We ran r2SCAN meta-GGA on BN (#216) (tensile axis ∥ [100], all other σ<sub>ij</sub> = 0) (remark: past the first instability in r2SCAN) and found that its interatomic distance of the most elongated B-N neighbor pair at 42.5% strain in tension is 1.823 Å, its interatomic distance of the most elongated B-N neighbor pair at 45% strain in tension is 1.843 Å, its interatomic distance of the most elongated B-N neighbor pair at 47.5% strain in tension is 1.863 Å, its interatomic distance of the most elongated B-N neighbor pair at 50% strain in tension is 1.884 Å and its interatomic distance of the most elongated B-N neighbor pair at 52.5% strain in tension is 1.904 Å.